Calculated properties

crystal; symmetry; case; theory; remark; result
Ru(Me-amd)(CO)2 adsorbed on Ru(10-15) precovered with 23.6 B per nm²; -; 1.69 nm² cell, Me-amd: N,N'-dimethylacetamidinate; RPBE//rev-vdW-DF2; "the same calculation in rev-vdW-DF2 missed its lab check on clean surfaces; the search may have missed a lower arrangement of the layer; it binds differently on the clean surface"; coverage-induced change in adsorption energy from the clean surface (positive if weaker) 0.06 eV
fluorinated (-111) face of monoclinic-phase HfO2 carrying 18.3 fluorine atoms per square nanometer; -; "surface F atom (bonded to Hf; 0.5 Å below the adsorbate-free surface's top heavy atom) beside intact adsorbed BF3, coverage 0.76 × 10¹⁴ cm⁻²"; HSE06 ΔSCF on r²SCAN+rVV10 geometries; "its lab check passed, but had no case like this; the surface is metastable, as it has a lower form; a bond of the surface opens"; F 1s core-level binding energy (CLBE, from the surface's pre-adsorption vacuum level, aligned to one measured peak) 691.14 eV
cubic InP; F-43m; Au-for-In substitution, charge +1, spin 3/2, about Td symmetry, nucleus: In with 4 P at 2.55 to 2.59 Å, 4.14 Å from the atom with the most spin, mean of 12 alike; r²SCAN on HSE06 geometries; the ground state is unsure; spin-up minus spin-down electron count in the atom's Voronoi cell 0.012 electrons
gaseous SiF3(OPh); -; name: trifluoro(phenoxy)silane; G0W0@ωB97X-D3(BJ)//ωB97X-D3(BJ); -; "BE of occupied level 7 (levels counted from the highest, degeneracies grouped) 15.0 eV; BE of occupied level 8 (levels counted from the highest, degeneracies grouped) 15.0 eV; BE of occupied level 9 (levels counted from the highest, degeneracies grouped) 15.6 eV; BE of occupied level 10 (levels counted from the highest, degeneracies grouped) 15.8 eV; BE of occupied level 11 (levels counted from the highest, degeneracies grouped) 16.1 eV; BE of occupied level 12 (levels counted from the highest, degeneracies grouped) 16.3 eV"
a single Sn adatom on bare β-Mo2N(001); -; -; rev-vdW-DF2; -; "shortest distance to an Mo atom at the most stable adsorption site 2.84 Å; adatom z coordinate at its ground-state site, with the clean surface's topmost atom at z = 0 1.64 Å; net Bader charge at the lowest-energy adsorption site -0.13 e; magnitude of the Hirshfeld atomic spin population N↑ − N↓ of the adatom at the minimum-energy site 0.00 μ_B"
Ni-Al compound Ni2Al3; P-3m1; vacancy-mediated Fe diffusion, on the Ni sublattice, in a pair with one Ni vacancy; RPBE on r²SCAN geometries; -; local magnetic moment on Fe in the transition state 0.84 μ_B
gallium zinc oxide (amorphous, 1 Ga per 5 Zn); -; "Ga atom (bonded to 4 O; 3.45 Å from the defect) at interstitial H (charge -1; as a hydroxyl; nearest metals Zn at 2.2 Å, Zn at 2.3 Å, Zn at 2.3 Å, Zn at 2.4 Å and Zn at 2.5 Å)"; r2SCAN; "such values missed their lab check; a learned potential made the glass; it may ionize in a larger cell; metals trap two of the electrons, and in HSE06 such forms are almost never as stable as charge +1"; "C_Q(⁷¹Ga) -18.0 MHz; quadrupolar asymmetry parameter ηQ 0.86"
ligand-exchange pathway from RhCl(PF3)2 + SiH2I2 to RhI(PF3)2 + SiH2ClI in the gas phase; -; -; transition-state theory with Eckart tunneling on ωB97M-V//ωB97X-D3(BJ); "not checked against measurements; overstated, as the saddle lies below the reactants"; "log10 of the high-pressure-limit rate constant (cm³ molecule⁻¹ s⁻¹) at 100 °C -9.8; log10 of the high-pressure-limit rate constant (cm³ molecule⁻¹ s⁻¹) at 200 °C -10.4; log10 of the high-pressure-limit rate constant (cm³ molecule⁻¹ s⁻¹) at 300 °C -11.3; log10 of the high-pressure-limit rate constant (cm³ molecule⁻¹ s⁻¹) at 400 °C -12.0"
wurtzite GaN; -; vacancy–S defect pair (V_N–S_N), spin-polarized, total moment 0 μB at charge state +2 and 1 μB at charge state +1; DD-r²SCAN; the pair isn't bound at some charges; "mass-weighted atomic displacement between the relaxed +2 and +1 charge states 3.22 amu^½ Å; largest atomic displacement between the +2 and +1 charge states 0.23 Å"
bare amorphous InGaZnO4; -; band of the antisymmetric C-H stretch of CH3 bonded to Ga (2 modes per cell) at the reacting site after the step AlMe2* → AlMe* + Me* (earlier: AlMe3 monomer dissociates at its bond to Me), 1.2 nm² cell; PBEsol; "not checked against measurements; one small patch, and a learned potential made the glass; the product may have lower forms"; IR intensity per cell from the dynamic dipole normal to the surface 0.3 km/mol
zircon-type ZrSiO4; -; vacancy–F defect pair (V_Zr–F_O), charge 0, spin 1/2, about C1 symmetry, nucleus: O with 1 Si at 1.61 Å and 2 Zr at 2.14 to 2.28 Å, 2.71 Å from the atom with the most spin; r²SCAN on HSE06 geometries; "this charge is never the stable one; in a test radical the isotropic part was over 25% off the all-electron value"; "¹⁷O isotropic hyperfine coupling constant -2.37 MHz; axial component of the ¹⁷O hyperfine tensor, (A∥ − A_iso)/2 -5.74 MHz"
bixbyite In2O3; -; F–Zn defect pair (F_i–Zn_In), charge -1, spin 1/2, on the In site with 6 O at a mean 2.18 Å, about C1 symmetry, nucleus: Zn with 6 O at 2.01 to 2.28 Å, part of the defect, 2.01 Å from the atom with the most spin; PBEsol on HSE06 geometries; -; "quadrupole coupling constant of ⁶⁷Zn -16.8 MHz; spin-up minus spin-down electron count in the atom's Voronoi cell 0.015 electrons"
glassy Ga2O3; -; "O atom (bonded to 3 Ga; 2.91 Å from the defect) at interstitial H (charge +1; as a hydroxyl; nearest metals Ga at 2.4 Å, Ga at 2.5 Å, Ga at 3.0 Å, Ga at 3.1 Å and Ga at 3.2 Å)"; LAK on r²SCAN geometries; "such values missed their lab check; a learned potential made the glass"; C_Q(¹⁷O) 5.38 MHz
wurtzite AlN; P63mc; Zn on Al's site next to Zn on Al's site, charge -1, spin 1/2, about Cs symmetry, nucleus: N with 3 Al at 1.85 to 1.88 Å and 1 Zn at 2.00 Å, 3.21 Å from the atom with the most spin, mean of 2 alike; HSE06; -; p-orbital spin population in the atom's PAW sphere 0.042 electrons
SiOCN (amorphous, 11 at% H, model formula Si40O40N18C10H14); -; reaction Si-O + H2S → Si-SH + H-O of one molecule with one Si-O bond, single 1.63 Å bond picked for low TS energy, attacked Si 4-fold coordinated by O, leaving O 2-fold coordinated by Si, bond angle at that O 144°; transition-state theory on r²SCAN+rVV10; "not checked against measurements; the glass is a bond-switching model; no tunnelling or back reaction"; "common logarithm of the preexponential factor A in s⁻¹ (T = 25 °C, zero-point contribution included) 12.4; common logarithm of the rate constant in s⁻¹ at T = 400 °C, given a molecule neighboring the bond 0.3; log10 of the reaction rate per bond in s⁻¹ at 400 °C, in equilibrium with the gas at 1 bar -2.0; common logarithm of the preexponential factor A in s⁻¹ (T = 400 °C, zero-point contribution included) 11.7; common logarithm of the rate constant in s⁻¹ at T = 900 °C, given a molecule neighboring the bond 5.0; log10 of the reaction rate per bond in s⁻¹ at 900 °C, in equilibrium with the gas at 1 bar 1.1"
a single Ag adatom at a close-packed step of Rh(100); -; -; transition-state theory on PBEsol; the same calculation in r2SCAN+rVV10 missed its lab check on barriers; "jump rate per path parallel to the step at its foot, 25 °C 6.8e+06 s⁻¹; jump rate per path parallel to the step at its foot, 100 °C 9.1e+07 s⁻¹; jump rate per path parallel to the step at its foot, 250 °C 1.8e+09 s⁻¹; jump rate per path parallel to the step at its foot, 400 °C 9e+09 s⁻¹"
α-quartz SiO2; -; K–C defect pair (K_i–C_Si), charge 0, spin 1/2, about C1 symmetry, nucleus: Si with 4 O at 1.60 to 1.64 Å, 2.67 Å from the atom with the most spin; r²SCAN on HSE06 geometries; -; spin-up minus spin-down electron count in the atom's Voronoi cell 0.004 electrons
BN; F-43m; interstitial vanadium (V, which isn't a vacancy), in the lowest form on its migration path; HSE06; "a rival form or path lies close; not checked against measurements"; "relaxation volume ΔV_rel of the +2 charge state, Fermi energy at the valence band edge 18.7 Å³; relaxation volume at charge +2, Fermi level at the bottom of the conduction band 19.7 Å³"
4H-SiC; -; Be–Al defect pair (Be_Si–Al_Si), 4H polytype, charge -1, spin 1, on the hexagonal site of Si and the hexagonal site of Si, about C1 symmetry, nucleus: Al with 4 C at 1.96 to 2.01 Å, part of the defect, 3.63 Å from the atom with the most spin; r²SCAN on HSE06 geometries; the ground state is unsure; "aluminum-27 nuclear quadrupole coupling eQV_zz/h 6.02 MHz; spin-up minus spin-down electron count in the atom's Voronoi cell 0.030 electrons"
gaseous Te(tBu)Cl; -; name: (tert-butyl)chlorotellurium; ωB97M-V//ωB97X-D3(BJ); -; "Te 5p character of the excess-electron orbital in the relaxed anion 69 %; Cl 3p character of the excess-electron orbital in the relaxed anion 25 %; root-mean-square radius of the excess electron's orbital at the optimized anion geometry 2.1 Å"
monoclinic ZrO2; P2_1/c; Nb–C defect pair (Nb_Zr–C_O), charge +3, at a 3-fold site of O, C1 symmetry, local vibrational mode: the only one; RPBE at r²SCAN's lattice; its lab check passed, but had no case like this; mode frequency (harmonic) 906 cm^-1
SH/H-terminated Ge(100)-(2×1) (one of each per dimer, all SH on the same side of the dimer row); -; band of the S-H stretch of SH bonded to Ge (one mode per cell) at the reacting site before the step S-H* + SiMe3(NMe2) → S-SiMe3* + HNMe2, cell covering 1.3 square nanometres; PBEsol; -; harmonic normal-mode frequency 2578 cm^-1
a-SiO2 on a-InGaZnO4 (model 2); -; "O atom (bonded to 1 H at 0.98 Å and 1 Si at 1.66 Å with an angle of 115°; bonded to the added H; 0.4 Å into the amorphous InGaZnO4 from the interface) at an O vacancy with added 2 H (charge +4; 0.2 Å into the amorphous SiO2 from the interface) in a stack"; r²SCAN ΔSCF on HSE06 geometries; "atoms' shifts narrowly missed their lab check; one small model of the interface; atoms move off their sites; the passivant doesn't stay bonded at the defect"; EB − ⟨EB⟩ for O 1s (average taken inside the amorphous InGaZnO4 without the defect) 4.03 eV
interstitially incorporated Be in amorphous W50Si20N30; -; seeded in the largest open-volume sites and relaxed, site-averaged; RPBE on r²SCAN geometries; "the same calculation in r2SCAN missed its lab check; a learned potential made the glass; single hops understate the barrier to diffusion"; "smallest single-jump activation barrier 0.90 eV; E_sol(TS) of the lowest-barrier hop, ref. bulk Be 0.58 eV"